Calculated properties

formula & symmetry & case & theory & remark & relaxed cleavage energy (sum over both faces, 1×1 cell) [J m-2] \\
\hline
SrTiO$_3$ (strontium titanium trioxide) & Pm-3m & cleavage along the (100) plane, cubic perovskite structure, cut between atomic planes 1.95 Å apart, with Sr and O outermost on one side and Ti and O on the other & HSE06 on r2SCAN geometries & not checked against measurements; in r2SCAN the structure is unstable, or nearly so, even before it's strained; may depend on the slab's thickness & 2.24 \\